| Crystal | Symmetry | Functional | Result |
|---|---|---|---|
| Cr4Al3 | I4/mmm | r²SCAN | ħω_p (intraband, unscreened) 2.27 eV; lowest bare plasma energy over all polarisations 1.65 eV; lowest-energy plasmon 18.43 eV; fraction of incident sunlight absorbed by an opaque specimen 47 %; daylight transmittance of a 10 nm film 17 %; width of the energy range where the principal components of Re ε differ in sign 0.00 eV |
| Sn3InY2 | Cmmm | r²SCAN | width of the energy range where the principal components of Re ε differ in sign 0.00 eV; mean ε2 over 800–2500 nm (interband only, no Drude term) 44 |
| Cu3Pd12Rh | P4/mmm | r²SCAN | shortest Pd–Cu bond length 2.71 Å; Pd–Pd nearest-neighbor distance 2.71 Å; shortest Rh–Pd bond length 2.73 Å |
| Mg5Ag2In | I4/mcm | r²SCAN | formation energy -0.1 eV per atom |